## CsRbSb2S4 (C2), (100) surface, 19.7 Å film
HSE06 hybrid DFT results
calculated minimum direct band gap: 2.604 eV